Computed values

a collision-limit estimate on ωB97M(2)//PBE0-D3(BJ) with Lindemann falloff predicts that the gas-phase reaction Al(CH2CHCH2)(CH3)2 → Al(CH2CHCH2)(CH3) + CH3 (remark: not checked against measurements) has a log₁₀ k_ub (s⁻¹), upper bound at T = 300 °C and p(N2) = 100 Pa of -13.2.
a collision-limit estimate on ωB97M(2)//PBE0-D3(BJ) with Lindemann falloff gives the gas-phase reaction Al(C2H5)Cl2 → Al(CH2)Cl2 + CH3 (remark: not checked against measurements) a log₁₀ k_ub (s⁻¹), upper bound at T = 300 °C and p(N2) = 100 Pa of -13.7.
a collision-limit estimate on ωB97M-V//PBE0-D3(BJ) with Lindemann falloff predicts that the gas-phase reaction Al(N(CH3)2)2Cl → Al(N(CH3)2)(CH3N)Cl + CH3 (remark: not checked against measurements) has a log₁₀ k_ub (s⁻¹), upper bound at T = 300 °C and p(N2) = 100 Pa of -13.2.
a collision-limit estimate on ωB97M-V//PBE0-D3(BJ) with Lindemann falloff predicts that the gas-phase reaction CH2CNH → CH2CN + H (remark: not checked against measurements) has a log₁₀ k_ub (s⁻¹), upper bound at T = 300 °C and p(N2) = 100 Pa of -12.8.